Si2N2O, recoiling N atom, sinoite structure, axes c < b < a, bonded to 3 Si, 200-atom cell at 0 K, kicked along [0.71 -0.33 1], 32° from pointing at a bonded neighbour, on a line that passes 0.9 Å from the Si atom 1.4 Å ahead by r2SCAN molecular dynamics → maximum displacement of the primary knock-on atom after a recoil of 29.7 eV 6.18 Å
excess carbon atom in a-Mo2C, in one cell, at the most stable site, with nearby atoms Mo 2.12, Mo 2.13, Mo 2.17, Mo 2.19, Mo 2.26, Mo 2.34 Å away, without zero-point energy by PBEsol on rescaled r2SCAN geometries (remark: not checked against measurements; a most stable site has a host atom moved to another place, and a lower one may have been missed; a learned potential made the glass) → dissolution energy at the most stable site, per atom, with diamond as reference -0.45 eV
amorphous ternary oxide containing gallium and zinc in a mole ratio of 5 to 1, Ga atom (bonded to 5 O; to 4 O without the defect; 3.70 Å from the defect) at an O vacancy (charge +2; the missing O was bonded to 2 Ga and 1 Zn; nearest metals Zn at 2.2 Å, Ga at 2.4 Å, Ga at 2.9 Å, Zn at 3.3 Å and Ga at 3.3 Å) by LAK on r2SCAN geometries (remark: such values missed their lab check; a learned potential made the glass; includes a lasting rearrangement of the glass) → ⁷¹Ga NMR quadrupolar coupling parameter C_Q 11.5 MHz
single Mn atom adsorbed on Ag(100) by transition-state theory on r2SCAN+rVV10 (remark: this method missed its lab check on barriers; the prefactor is assumed, and may be tenfold off) → surface exchange rate per path for the adatom at 25 °C 290 s⁻¹, surface exchange rate per path for the adatom at 100 °C 30000 s⁻¹, surface exchange rate per path for the adatom at 250 °C 6.1e+06 s⁻¹, surface exchange rate per path for the adatom at 400 °C 1.2e+08 s⁻¹
TaN(001)–amorphous Al2O3–TaN(001) junction with O added at an areal density of 4.8 nm⁻², interstitial F (2.0 Å into the amorphous Al2O3 from the electrode's outer plane; nearest its centre are F at 0.0 Å, Al at 1.7 Å and Ta at 2.2 Å) in a stack by PBEsol on r2SCAN geometries (remark: atoms' shifts narrowly missed their lab check; one small model of the interface; the stack has a lower, rebuilt form) → defect-induced initial-state Al 2p core-level shift for one atom 1.7 Å from the defect center 0.24 eV, defect-induced initial-state Ta 4f core-level shift for one atom 2.2 Å from the defect center 0.27 eV, defect-induced initial-state O 1s core-level shift for one atom 2.4 Å from the defect center 0.20 eV, defect-induced initial-state O 1s core-level shift for one atom 2.5 Å from the defect center -0.18 eV, defect-induced initial-state N 1s core-level shift for one atom 2.6 Å from the defect center -0.09 eV, defect-induced initial-state O 1s core-level shift for one atom 2.6 Å from the defect center 0.22 eV
β-Si3N4(0001) surface bearing 6.0 OH and 6.0 NH per nm², with 1.3 HF per nm² adsorbed, removal of one surface atom as NH3(g), 1.50 nm² cell by rev-vdW-DF2//r2SCAN+rVV10 (remark: not checked against measurements; a rebuilt layer, which a real surface needn't reach; an upper bound; the starting surface has a lower form) → energy of removal at the most favourable site found, using surface ligands where any are needed 0.72 eV
interstitial H in non-crystalline In-W oxide of metal ratio In:W = 5:1, 165-atom sample no. 5 by DD-PBE0 + transition-state theory with r2SCAN prefactors (remark: a learned potential made the glass; the activation energy is too high, to judge by measurements on In-Ga-Zn oxides) → log D (base 10, D in cm²/s) for the +1 charge state at 100 °C -15.5, log D (base 10, D in cm²/s) for the +1 charge state at 200 °C -12.5, log D (base 10, D in cm²/s) for the +1 charge state at 300 °C -10.6, log D (base 10, D in cm²/s) for the +1 charge state at 400 °C -9.3
reaction CH3N(CH2)CH3* → CH3N(CH)CH3* + H* on Al-terminated D023-ZrAl3(110) by harmonic transition-state theory on RPBE//rev-vdW-DF2 → log10(k_1/s⁻¹), forward step, T = 200 °C -2.3, log10(k_1/s⁻¹), forward step, T = 300 °C 0.4, log10(k_1/s⁻¹), forward step, T = 400 °C 2.3, log10 of the reverse rate coefficient in s⁻¹ per surface site at 300 °C, for unit coverages of the reacting species 7.4
adsorbed CH3CH(CH3)NCCH3 → adsorbed CH3C(CH3)NCCH3 + adsorbed H on θ-CuAl2(101) with Al/Cu termination by harmonic transition-state theory on r2SCAN+rVV10//rev-vdW-DF2 (remark: the same calculation in rev-vdW-DF2 missed its lab check on barriers) → log10(k_1/s⁻¹), forward step, T = 200 °C -1.0, log10(k_1/s⁻¹), forward step, T = 300 °C 1.4, log10(k_1/s⁻¹), forward step, T = 400 °C 3.2, log10 of the reverse rate coefficient in s⁻¹ per surface site at 300 °C, for unit coverages of the reacting species 6.9
β-SiC, B–B complex (B(C)–B(Si)), 3C polytype, charge -1, spin 1/2, about C3v symmetry, nucleus: B with 3 C at 1.70 Å, part of the defect, 2.06 Å from the atom with the most spin by HSE (remark: in a test radical the isotropic part was over 25% off the all-electron value) → boron-11 hyperfine tensor eigenvalue closest to zero -6.27 MHz, boron-11 HFC principal value (second largest in magnitude) -6.27 MHz, largest-magnitude principal value of the ¹¹B hyperfine tensor 46.6 MHz, core-polarization contribution to the ¹¹B isotropic hyperfine coupling constant -20.8 MHz
solution-phase oxidation by HO2⁻ of the Ga–P linkage in Ga(OH)2(H2O)–PH2 (a cluster mimicking GaP, with water as solvent), 3 further explicit waters, etchant at 1 mol/L, multistep oxidation by LC-ωPBE-D3(BJ)/SMD//B3LYP-D4 (remark: this method missed its lab check; the metal has fewer neighbors than in many solids, so may react far more easily than its film; the metal may hold too few waters; ωB97M-V's barriers on metals are below measured ones) → log10(k_Eyring/s⁻¹) per bond at 25 °C with 1 mol/L etchant -9.8
HfSi2 [Cmcm], C49 structure, axes c < a < b, in shear on (100) along [001], other stresses relaxed by GGA-PBEsol (remark: the same calculation in r2SCAN missed its lab check; in r2SCAN an instability sets in before the peak) → theoretical shear strength at the first true-stress peak 18.6 GPa
Ge(100)-2×1 fully covered by Cl-Ge-Ge-Cl dimers, one impact of a neutral 25 eV Ar atom, incident along the normal, aimed at a point 0.1 Å from the highest Ge atom, on a line that passes 0.70 Å from Cl 2.0 Å above the top and 0.10 Å from Ge at the top, slab at 0 K, depths below the host's highest atom, negative above it by r2SCAN molecular dynamics (remark: one trajectory, not a mean) → lattice kinetic energy of the slab at time 41.6 fs 17.92 eV, lattice kinetic energy of the slab at time 57 fs 17.41 eV, lattice kinetic energy of the slab at time 92.3 fs 15.25 eV, lattice kinetic energy of the slab at time 128.6 fs 9.49 eV, lattice kinetic energy of the slab at time 209.6 fs 6.93 eV, lattice kinetic energy of the slab at time 251.6 fs 7.13 eV
W [Pm-3n], Pd migration by the vacancy mechanism, on W's site, paired with a vacancy of W by optB86b-vdW on r2SCAN geometries (remark: not checked against measurements) → 3D migration barrier 3.10 eV, maximum saddle-point energy of the dopant-moving jumps, with the lowest dopant–vacancy pair as zero 2.34 eV, solute–vacancy binding enthalpy at 0 K (positive when the pair is bound) 0.28 eV
clean amorphous Al2O3 surface, F atom (in F5W; bonded to W; one of 3 alike) of reacted WF6 (split into F5W (on Al and O) and F (on Al)), coverage 0.90 per nm² by r2SCAN ΔSCF on r2SCAN+rVV10 geometries (remark: not checked against measurements; one small patch, and a learned potential made the glass; other products may be lower; less sure, as electrons probably drifted into a level that the hole pulls down) → F 1s binding energy shift relative to F bonded to W in gas-phase WF6 -1.41 eV, final-state contribution to the F 1s core-level shift relative to F bonded to W in gas-phase WF6 -1.17 eV
the reaction Al(acac)I2* → AlI2* + acac* on Al-terminated NiAl(100), acac: acetylacetonate by rev-vdW-DF2 (remark: this method missed its lab check; a lower path, on which other bonds change too, may exist; only an estimate, as no saddle converged) → energy barrier for the surface reaction from the adsorbed initial state 0.81 eV, E_TS − E(gas-phase reactant) -2.93 eV
isolated In atom adsorbed on the basal plane of single-layer 1T-SnS2, unreacted with the surface by r2SCAN+rVV10 (remark: this method missed its lab check) → energy required to remove the adatom from the surface to vacuum as a free atom 2.37 eV
thermal ALD of TiSi on Si-terminated TiSi(210) (axes b < c < a) from Ti(CH3)2Cp2, then SiH2Cl2, doses: 10 Pa for 2 s then 100 Pa for 10 s, with 5 s purges by a mean-field microkinetic model on r2SCAN+rVV10//rev-vdW-DF2 (worse than guessing on published processes) (remark: this model missed its lab check; growth from the precursor alone may be false; the model has no sink for the precursor's carbon, so any that stays limits growth; some by-products' volatility is assumed; no growth of TiSi, with solid SiC favoured; that may be false, as this functional puts deposition too far uphill) → net Si growth per cycle at 100 °C 0.00 atoms/nm², net Ti growth per cycle at 100 °C 0.00 atoms/nm², net Si growth per cycle at 200 °C 0.00 atoms/nm², net Ti growth per cycle at 200 °C 0.00 atoms/nm², net Si growth per cycle at 300 °C 0.00 atoms/nm², net Ti growth per cycle at 300 °C 0.00 atoms/nm²
hydroxylated α-cristobalite SiO2(101) (4.9 OH/nm², single silanols), etch step (*NH)SiF2(CH3) + H2O(g) → *NH2 + SiF2(CH3)(OH)(g) (H2O breaking the last Si-N back bond), 1.63 nm² cell by r2SCAN+rVV10 → zero-point contribution to the activation barrier measured from the adsorbed reactant -0.11 eV, zero-point vibrational energy (ZPVE) contribution to the transition state energy relative to isolated reactants 0.01 eV, ZPE correction to the reactant adsorption energy 0.12 eV, vibrational zero-point energy of the separated products relative to that of the separated reactants 0.06 eV
the aqueous cleavage of the Ge-O bond of Ge(OH)F2-OSiH3 (a cluster model of SiGe's oxide) by water, 3 further explicit waters, in pure water, an alternative to the lowest path found, associative path by ωB97M-V/SMD//B3LYP-D4 (remark: this method missed its lab check; rough, as a constrained structure stands in for a saddle) → ΔG‡ at 25 °C (maximum rise in G from the reactants or any prior minimum) 30.7 kJ mol⁻¹
wurtzite AlN, C–Ca complex (C(N)–Ca(Al)), charge 0, atom: C with 3 Al at 1.94 to 2.00 Å and 1 Ca at 2.22 Å, part of the defect by r²SCAN → net Bader charge on C in the ground state -1.83 e
wurtzite ZnO with Na on 16.7% of the cation sites and Y on 16.7% of the cation sites, stress-free, one quasi-random Zn32Na8Y8O48 cell, single domain by LDA (remark: not checked against measurements; functionals disagree widely) → piezoelectric tensor component e33 1.61 C/m2
the reaction BHCl* → BCl* + H* on Rh(100) by harmonic transition-state theory on optB88-vdW//rev-vdW-DF2 (remark: the same calculation in rev-vdW-DF2 missed its lab check on barriers; the saddle is mainly another motion than the bond's breaking) → log10(k_1/s⁻¹), forward step, T = 200 °C 11.4, log10(k_1/s⁻¹), forward step, T = 300 °C 11.7, log10(k_1/s⁻¹), forward step, T = 400 °C 11.9, log10 of the reverse rate coefficient in s⁻¹ per surface site at 300 °C, for unit coverages of the reacting species 3.3
amorphous ternary oxide containing indium and zinc in a mole ratio of 1 to 1, O atom (bonded to 1 In and 3 Zn; 2.94 Å from the defect) at an O vacancy holding one H (charge +1; as H on metal; the missing O was bonded to 3 In; nearest metals In at 1.9 Å, In at 2.3 Å, In at 2.6 Å, Zn at 3.3 Å and Zn at 3.3 Å) by r²SCAN (remark: such values missed their lab check; a learned potential made the glass; includes a lasting rearrangement of the glass) → ¹⁷O quadrupolar coupling constant C_Q 2.05 MHz, asymmetry parameter η of the electric field gradient tensor 0.75
Ru [P63/mmc], Mn-C pair (Mn on Ru's site and interstitial C), 96-site supercell, 1.97 Å apart, sharing 4 host neighbours, C beside 5 Ru by r²SCAN (remark: not checked against measurements; the functionals find different magnetic states) → binding energy (positive for attraction) 0.311 eV
OH-terminated β-Ga2O3(010) with 5.8 terminal and 5.8 bridging hydroxyls per nm², C atom (in CHO2; bonded to H and 2 O) of the adsorbed product of the step OH* + HCOOH → O2CH* + H2O, coverage 0.73 per nm² by HSE06 ΔSCF on r2SCAN+rVV10 geometries (remark: not checked against measurements; the product may have lower forms; less sure, as electrons probably drifted into a level that the hole pulls down) → C 1s BE relative to that of C coordinated to H and 2 O in HCOOH vapor -1.73 eV
the gas-phase protolysis MoCl4 + H2O2 → Mo(OOH)Cl3 + HCl by r2SCAN-D4//ωB97X-D3(BJ) (remark: the same calculation in ωB97M-V missed its lab check on transition metals' reaction enthalpies) → reaction enthalpy ΔH_r (298 K) -12.0 kJ mol⁻¹
•N≡Ga3 dangling bond with an added F, near the interface of Si3N4 on polar-face Al0.25Ga0.75N, 1.0 Å into the Al0.25Ga0.75N from interface 2, the N face, (000-1), of Al0.25Ga0.75N against Si3N4 by TASK (remark: one site in one model; shallow levels aren't counted; a lower structure may be missing; the passivant doesn't stay bonded at the defect; the defect moves or rebonds away from this site; a nearby site is lower; a lower state of another sort isn't counted; its depth differs with its charge) → q(E_F = E_VBM), Al0.25Ga0.75N 0.00 e, equilibrium charge state with E_F at the conduction band edge of Al0.25Ga0.75N -2 e
N vacancy in the near-interface region of Si3N4 on polar-face GaN, 6.0 Å into the GaN from interface 2, the N face, (000-1), of GaN against Si3N4, at a site bonded to 4 Ga by HSE (remark: one site in one model; this method missed its lab check) → vertical transition level relative to the valence band maximum of GaN, q = +1 → 0 3.66 eV, Franck-Condon shift in the final state of the +1 → 0 charge transition 0.70 eV, vertical transition level relative to the valence band maximum of GaN, q = 0 → +1 2.15 eV, Franck-Condon shift in the final state of the 0 → +1 charge transition 0.81 eV, configuration coordinate displacement ΔQ for the +1/0 transition 3.2 amu^½ Å
C DB with three Si nearest neighbours near the interface of SiO2/4H-SiC, polar faces, 0.8 Å into the 4H-SiC from interface 2, the C face, (000-1), of 4H-SiC against SiO2, total charge 0, reaction: C-F → bare C + F in a nearby bond by r²SCAN (remark: one path at one site in one model; the products have a lower arrangement; not checked against measurements) → reaction energy, ΔE 4.43 eV
polar orthorhombic (Pca21) HfO2 with La on 6.25% of the cation sites and Ta on 6.25% of the cation sites, (001) film at +2% biaxial strain, one quasi-random Hf28La2Ta2O64 cell, uniform polarization reversal with the polar and spacer layers swapping roles by GGA-PBEsol (remark: not checked against measurements) → polarisation switching barrier 10.4 meV per formula unit, energy of the polarization-reversed state with respect to the starting state, for a fixed dopant arrangement -3.9 meV per formula unit, half the switched polarization along c 44.1 μC/cm²
the aqueous cleavage of the Ge-N bond of GeF3-NH2 (a cluster model of the oxidised surface of a nitride of Ge) by HF2⁻, 3 further explicit waters, etchant at 1 mol/L, associative path by PBE0-D3(BJ)/SMD//B3LYP-D4 (remark: this method missed its lab check; the change with temperature is unreliable; another path, with a much lower barrier, may be taken instead) → log10(k_Eyring/s⁻¹) per bond at 80 °C with 1 mol/L etchant 2.9